amorphous Ga2O3, Ga atom (bonded to 5 O; 3.84 Å from the defect) at interstitial H (charge -1; as H on metal; nearest metals Ga at 1.5 Å, Ga at 2.6 Å, Ga at 2.6 Å, Ga at 2.7 Å and Ga at 3.4 Å); HSE06 on r2SCAN geometries (remark: such values missed their lab check; a learned potential made the glass; usually not the lowest form at this charge); quadrupole coupling C_Q of ⁷¹Ga: 23.9 MHz
cluster of 5 Zn atoms on the bare RuAl(110) surface, energetically best mounded or standing shape; GGA-PBEsol; shortest Zn-Zn distance within the cluster: 2.48 Å; shortest distance to a surface Al atom: 2.45 Å; net Bader charge on the cluster: -0.01 e; net Hirshfeld spin moment on the cluster: 0.0 μB; adhesion energy against the free cluster frozen in this shape (positive if bound): 7.64 eV
(11-20) surface of 4H-SiC with H adsorbed on the remaining sites, reaction SiCl3CH3(g) → SiCl2CH3* + Cl* (dissociative adsorption; SiCl2CH3 goes to the C atom and Cl to the Si atom) at two bonded surface atoms (bare Si and bare C), cell area 1.07 nm²; r2SCAN+rVV10; zero-point correction to the activation barrier (from the adsorbed state): 0.01 eV; zero-point correction to the transition-state energy (relative to the separated reactants): 0.03 eV; zero-point correction to the adsorption energy before reaction: 0.02 eV; zero-point correction to the reaction energy (from the separated reactants to the product): 0.08 eV
amorphous HfO2 with a surface fluorine density of 6.7 nm⁻², C atom (bonded to 2 H and 2 C; one of 2 alike) of intact adsorbed Ru(EtCp)2, adsorbate coverage of 0.84 per nm²; HSE06 ΔSCF on r2SCAN+rVV10 geometries (remark: its lab check passed, but had no case like this; one small patch, and a learned potential made the glass; the surface is metastable, as it has a lower form); core-level C 1s binding energy (from the vacuum level of the adsorbate-free surface, calibrated to one measured line): 290.26 eV
the first intermediate in the aqueous cleavage of the Si-Ge bond of SiH(OH)2-GeH3 (a cluster model of SiGe) by water (helped by NH3), 3 further explicit waters, etchant at 1 mol/L, associative path; at this point: adduct; ωB97M-V/SMD//B3LYP-D4; Si-Ge Wiberg bond order (bond to the leaving group): 0.85; intrinsic atomic orbital charge on the central Si: 1.28 e; intrinsic atomic orbital charge on the leaving Ge: 0.09 e
thermal ALD of Ir on Ir(100) from Ir(acac)3, then NH3, doses: 10 Pa for 2 s then 100 Pa for 10 s, with 5 s purges, acac: acetylacetonate; a mean-field microkinetic model on optB88-vdW//rev-vdW-DF2 (worse than guessing on published processes) (remark: this model missed its lab check; the model has no sink for the precursor's carbon, so any that stays limits growth; saturation is unsure, as dense layers rebuild the surface; self-limited growth); net Ir growth per cycle (400 °C): 0.37 atoms/nm²
an O vacancy in amorphous In-Ga oxide (In:Ga = 1:2), mean over 11 sites with 1 In + 2 Ga around the O site, Fermi level at the conduction band minimum, against ½O2; HSE (remark: a learned potential made the glass; not checked against measurements); formation energy (charge +2): 3.50 eV
a Si vacancy near the interface of SiO2 on relaxed Si0.25Ge0.75(001), 8.0 Å into the Si0.25Ge0.75 from interface 1, at a site bonded to 3 Ge + 1 Si, Fermi level at the VBM of Si0.25Ge0.75, against Si; HISS (remark: one site in one model; includes a wider rearrangement of the stack; not converged with the cell's size; not checked against measurements); formation energy (charge 0): 3.87 eV; formation energy (charge -1): 4.25 eV; formation energy (charge -2): 4.91 eV; formation energy (charge -3): 5.95 eV
bare Ni(111), etch step NF3(g) → 2 F (each on 3 Ni) + NF (on 3 Ni) (NF3 breaking its N-F bond), 0.83 nm² cell; transition-state theory on RPBE//r2SCAN+rVV10 (remark: not checked against measurements); log10 of the rate of crossing the barrier in s⁻¹ (from the gas at 1 Torr, per free site, 250 °C): -3.1; log10 of the rate of crossing the barrier in s⁻¹ (from the gas at 1 Torr, per free site, 600 °C): -0.8
[Ti(C10H14N2O8)(H2O)2]²⁺ complex in water, dodecahedral, singlet, ligand bound by 2 amine N and 4 carboxyl O, protonated at carboxyl O ×2; ligand, in any protonation state: ethylenediaminetetraacetate; B3LYP-D4/C-PCM with no outer waters; highest harmonic wavenumber: 3813 cm-1
Si3H8 on the Si-terminated (112) surface of tetragonal MoSi2 bearing 2.4 (CH3)3CN species per nm², supercell area of 1.65 nm²; r2SCAN+rVV10//rev-vdW-DF2 (remark: the same calculation in rev-vdW-DF2 missed its lab check on clean surfaces); adsorption energy (negative if bound): -0.39 eV
wurtzite GaN, V_N-Be_Ga, charge +2, atom: Be with 3 N at 1.69 to 1.70 Å, part of the defect; HSE06 ΔSCF on r2SCAN geometries (remark: such values missed their lab check, which had only other elements); core-level Be 1s binding-energy shift (relative to Be on Ga's site at charge -1): 1.33 eV